{"compound": "amorphous HfO2 between TiN(001) electrodes with 5.2 more O per nm²", "system": "Hf atom (bonded to 5 O at 1.89 to 2.12 Å; 3.5 Å from the defect's centre; 3.4 Å into the amorphous HfO2 from the electrode's outer plane) at La on Hf's site (2.9 Å into the amorphous HfO2 from the electrode's outer plane) in a stack", "method": "PBEsol ΔSCF on r2SCAN geometries", "remark": "atoms' shifts narrowly missed their lab check; one small model of the interface; the stack has a lower, rebuilt form; includes a wider rearrangement of the stack; atoms move off their sites; the oxide's binding energies are probably too high", "ΔBE (Hf 4f, Fermi-referenced solid minus vacuum-referenced HfF4 gas) [eV]": -9.50}